Computed values

| Crystal | Symmetry | System | Method | Remark | Result | measured |
|---|---|---|---|---|---|---|
| Cd4SSe2Te | P3m1, No. 156 | - | PBEsol | - | arithmetic mean of the Voigt and Reuss shear moduli 14.02 GPa; VRH Young's modulus 38.45 GPa; elastic stiffness constant C11 69.04 GPa; elastic stiffness constant C12 42.47 GPa; elastic stiffness constant C13 36.14 GPa; elastic stiffness constant C33 79.65 GPa | - |
| FeMn2Ni3 | Cmmm, No. 65 | - | MEAM (force field) | doubtful: it relaxed to a cell whose proportions differ from the given one's by over 8% | arithmetic mean of the Voigt and Reuss shear moduli 63.35 GPa; VRH Young's modulus 168.7 GPa; Poisson's ratio νH in the Hill approximation 0.331; polycrystalline P-wave velocity 5.555 km/s; aggregate shear-wave velocity VS 2.791 km/s; θD from elastic constants 411.3 K | - |
| spinel Hf3N4 | - | - | PBEsol | - | arithmetic mean of the Voigt and Reuss shear moduli 96.33 GPa; VRH Young's modulus 254.1 GPa; elastic stiffness constant C12 185.7 GPa; elastic stiffness constant C44 116.2 GPa | - |
| HfO8Si2Ti | I-4m2, No. 119 | - | MACE-MPA-0 (machine-learned potential) | - | arithmetic mean of the Voigt and Reuss shear moduli 98.33 GPa; VRH Young's modulus 255.5 GPa; elastic stiffness constant C11 364.8 GPa; elastic stiffness constant C12 88.66 GPa; elastic stiffness constant C13 143.3 GPa; elastic stiffness constant C33 453.4 GPa | - |
| hexagonal diamond (C) | - | - | GFN1-xTB (tight binding) | - | arithmetic mean of the Voigt and Reuss shear moduli 513.4 GPa; VRH Young's modulus 1164 GPa; elastic stiffness constant C11 1258 GPa; elastic stiffness constant C12 215.1 GPa; elastic stiffness constant C13 94.82 GPa | C (diamond, Fd-3m): shear modulus 530 GPa, Young's modulus 1143 GPa |
| Cl2Sn | P-3m1, No. 164 | - | LDA | - | arithmetic mean of the Voigt and Reuss shear moduli 9.55 GPa; VRH Young's modulus 25.18 GPa; Poisson's ratio νH in the Hill approximation 0.318 | - |
| rock salt BrTl | - | - | PBE | - | arithmetic mean of the Voigt and Reuss shear moduli 6.48 GPa; VRH Young's modulus 17.22 GPa; elastic stiffness constant C11 35.83 GPa; elastic stiffness constant C12 7.08 GPa; elastic stiffness constant C44 3.55 GPa | BrTl (Pm-3m): shear modulus 8.9 GPa, Young's modulus 23 GPa |
| YAlO3 | Pm-3m | on the lattice of LaAlO3 | MACE-MPA-0 (machine-learned potential) | - | arithmetic mean of the Voigt and Reuss shear moduli 104.8 GPa; VRH Young's modulus 251.4 GPa; elastic stiffness constant C11 256.4 GPa; elastic stiffness constant C12 80.85 GPa; elastic stiffness constant C44 118.0 GPa; Poisson's ratio νH in the Hill approximation 0.199 | - |
| Li2NbO6P | R3, No. 146 | - | MACE-MPA-0 (machine-learned potential) | - | arithmetic mean of the Voigt and Reuss shear moduli 39.97 GPa; VRH Young's modulus 103.6 GPa; elastic stiffness constant C11 251.4 GPa; elastic stiffness constant C12 118.5 GPa; elastic stiffness constant C13 17.45 GPa; elastic stiffness constant C33 92.40 GPa | - |
| AgAlCo2 | P-6m2, No. 187 | - | MACE-MPA-0 (machine-learned potential) | - | arithmetic mean of the Voigt and Reuss shear moduli 50.90 GPa; VRH Young's modulus 136.0 GPa; elastic stiffness constant C11 225.7 GPa; elastic stiffness constant C12 125.1 GPa; elastic stiffness constant C13 78.40 GPa; elastic stiffness constant C33 230.6 GPa | - |
| Ga2SeS | P-6m2 | - | PBE+D3(BJ) | - | arithmetic mean of the Voigt and Reuss shear moduli 19.73 GPa; VRH Young's modulus 49.32 GPa; elastic stiffness constant C11 100.0 GPa; elastic stiffness constant C12 26.72 GPa; elastic stiffness constant C13 10.46 GPa | - |
| chalcopyrite As2CdSn | I-42d, No. 122 | - | PBE+D3(BJ) | - | arithmetic mean of the Voigt and Reuss shear moduli 22.54 GPa; VRH Young's modulus 59.13 GPa; elastic stiffness constant C11 71.94 GPa; elastic stiffness constant C12 43.08 GPa; elastic stiffness constant C13 42.63 GPa; elastic stiffness constant C33 69.93 GPa | Young's modulus 75 GPa |